BiO3Sc (I4/mcm, #140) by DFT-PBE -> electron effective mass m* 0.31 mₑ
Sn4S7Se (R3m), -2.4% biaxial strain in the (10-10) plane by DFT (LDA) -> electron effective mass m* 0.36 mₑ
GeO8SiSn2 (C2, #5) by mBJ -> electron effective mass m* 0.65 mₑ
CdZn3O4 (Pm), +3% biaxial strain in the (001) plane by DFT-r2SCAN -> electron effective mass m* 0.13 mₑ
O4SiSn (Pmn2_1, #31) by DFT-r2SCAN -> electron effective mass m* 0.32 mₑ
BN4Sc3 (Pm, #6), under an applied pressure of 6 GPa by DFT-PBEsol -> electron effective mass m* 0.84 mₑ
Rb2LiVS4 (Fddd) by DFT-PBE -> electron effective mass m* 1.73 mₑ
Al3GaO6 (Pm, #6) by DFT-PBEsol -> electron effective mass m* 0.43 mₑ
CaO2Sr (P-6m2, #187), -1% [1-100] uniaxial strain by DFT-PBEsol (remark: doubtful) -> electron effective mass m* 0.73 mₑ
diamond (C), ε_biax = -1% in the (001) plane by DFT-PBE -> electron effective mass m* 0.40 mₑ [expt.: unstrained C (diamond, Fd-3m): electron mass 0.386 m_e (single crystal, conductivity, time-resolved cyclotron resonance)]
W2Mo2SSe7 (Pm) by GFN1-xTB (tight binding) (remark: doubtful: it relaxed to a cell whose proportions differ from the given one's by over 8%) -> electron effective mass m* 0.79 mₑ
S5Se3W4 (Pm, #6), (001) in-plane biaxial strain of +1%, no out-of-plane cell relaxation by GFN1-xTB (tight binding) -> electron effective mass m* 0.56 mₑ
Rb2PtC2 (P-3m1), on the lattice of K2PtC2 by DFT-PBE -> electron effective mass m* 0.31 mₑ
Y3Au3Sb4 (I-43d), -2.4% biaxial strain in the (001) plane by DFT-PBEsol -> electron effective mass m* 0.24 mₑ
Ba4O6Pd (R-3c, #167), ε_biax = +1.6% in the (10-10) plane by LAK (remark: doubtful) -> electron effective mass m* 2.38 mₑ
hexagonal GaP, ε_biax = +1.6% in the (10-10) plane by DFT-PBE (remark: doubtful: the result may have an error that comes from the set-up or the analysis) -> electron effective mass m* 0.12 mₑ [expt.: GaP (F-43m): electron mass 0.25 m_e (n-type, cyclotron mass, B along [100], pulsed-field cyclotron resonance)]
Ba2O6SnTi (P4/mmm, #123), +4.5% [110] uniaxial strain, lateral dimensions fixed by DFT-r2SCAN (remark: doubtful) -> electron effective mass m* 0.77 mₑ
Ge4S3Se5 (C2, #5), ε_biax = +1% in the (001) plane by DFT-PBE (remark: doubtful) -> electron effective mass m* 0.39 mₑ
I2Se16Ta3V (F222, #22) by DFT-PBE (remark: doubtful: the gap is so narrow that the bands may be inverted) -> electron effective mass m* 0.31 mₑ
Mg2Zn5O7 (R3m) by DFT-r2SCAN -> electron effective mass m* 0.26 mₑ
Br2O2W (Pmma, #51), -0.5% [100] uniaxial strain by rev-vdW-DF2 (remark: doubtful) -> electron effective mass m* 0.40 mₑ
Ag3BrCl2 (I4/mmm, #139) by DFT-PBE -> electron effective mass m* 0.24 mₑ
Ga2In3N6Sc (P3m1, #156) by DFT-PBE -> electron effective mass m* 0.09 mₑ
GeI3Tl (R3m, #160), +0.8% [0001] uniaxial strain by DFT-PBEsol -> electron effective mass m* 0.17 mₑ
ZrHf2N4 (R3m) by rev-vdW-DF2 -> electron effective mass m* 0.26 mₑ
Mg5O7Zn2 (C2/m, #12) by DFT-r2SCAN -> electron effective mass m* 0.34 mₑ
BiSbSeTe2 (R3m, #160) by TASK -> electron effective mass m* 0.13 mₑ
BN (Fmm2) by rev-vdW-DF2 -> electron effective mass m* 0.48 mₑ
AlGa3P5Tl (R3m, #160) by DFT-PBEsol -> electron effective mass m* 0.09 mₑ
LaO3Sc (P3m1, #156) by DFT-r2SCAN -> electron effective mass m* 1.01 mₑ
CsHf2LuO6 (Pmm2, #25) by DFT-PBEsol -> electron effective mass m* 0.45 mₑ
AlCuGeSe4 (I-4, #82), ε_biax = -1% in the (100) plane by DFT-PBEsol -> electron effective mass m* 0.50 mₑ